DFT results

CrV₄Si₃ (#140); DFT-r2SCAN; log-log slope of magnetic moment versus volume: 4.49; K: 191 GPa